half-Heusler NbIrGe in F-43m by DFT-LDA -> lowest Γ-point phonon frequency excluding acoustic modes (imaginary reported as negative) 204.1 cm^-1
C7H6N4S in P-1, triclinic, under an applied pressure of 1.5 GPa by rVV10 -> lowest Γ-point phonon frequency excluding acoustic modes (imaginary reported as negative) 63.55 cm^-1
Au8Zn2Tl in C2/m, monoclinic by DFT (r2SCAN) -> lowest Γ-point phonon frequency excluding acoustic modes (imaginary reported as negative) 20.73 cm^-1
Cu4CoSi2S7 in C2 by MACE-MPA-0 (machine-learned potential) (remark: not the ground state) -> lowest Γ-point phonon frequency excluding acoustic modes (imaginary reported as negative) 73.85 cm^-1
GeSc2Te4 in I-4m2 by optB88-vdW -> lowest Γ-point phonon frequency excluding acoustic modes (imaginary reported as negative) -55.62 cm^-1
CsBiTe2 in R3m, rhombohedral by PET-MAD-S 1.6 (machine-learned potential) -> lowest Γ-point phonon frequency excluding acoustic modes (imaginary reported as negative) 40.57 cm^-1
Fe5Ga in P-3m1, trigonal by PET-OMat-S (machine-learned potential) -> lowest Γ-point phonon frequency excluding acoustic modes (imaginary reported as negative) 141.3 cm^-1
C18H10Cl2O2S2 in P-1, -3.6% uniaxial strain along [100] by PET-MAD-S 1.6+D3(BJ) (machine-learned potential) -> lowest Γ-point phonon frequency excluding acoustic modes (imaginary reported as negative) 51.14 cm^-1
Sc6SnTe4S in C2/m by hybrid DFT (HSE06) -> lowest Γ-point phonon frequency excluding acoustic modes (imaginary reported as negative) 64.41 cm^-1
ZnLuAlSe4 in I-4 by DFT (r2SCAN) -> lowest Γ-point phonon frequency excluding acoustic modes (imaginary reported as negative) 62.05 cm^-1
MgSnB4 in P6/mmm, hexagonal by PET-MAD-S 1.6 (machine-learned potential) -> lowest Γ-point phonon frequency excluding acoustic modes (imaginary reported as negative) -70.54 cm^-1
MnIr3Pd in Imm2, orthorhombic by MACE-MPA-0 (machine-learned potential) (remark: not the ground state) -> lowest Γ-point phonon frequency excluding acoustic modes (imaginary reported as negative) 80.08 cm^-1
Au6CdBi in Pmm2 by DFT (PBEsol) -> lowest Γ-point phonon frequency excluding acoustic modes (imaginary reported as negative) 29.70 cm^-1
YAg2In2 in I4/mmm, tetragonal by DFT (PBEsol) -> lowest Γ-point phonon frequency excluding acoustic modes (imaginary reported as negative) 66.93 cm^-1
Li2Ga2O3Te in C2 by DFT (PBEsol) -> lowest Γ-point phonon frequency excluding acoustic modes (imaginary reported as negative) 34.36 cm^-1, direction-averaged optical dielectric constant 4.361, polarization-averaged long-wavelength refractive index 2.088
Nb2TiCrN4 in Imma, orthorhombic by SevenNet-l3i5 (machine-learned potential) -> lowest Γ-point phonon frequency excluding acoustic modes (imaginary reported as negative) -169.6 cm^-1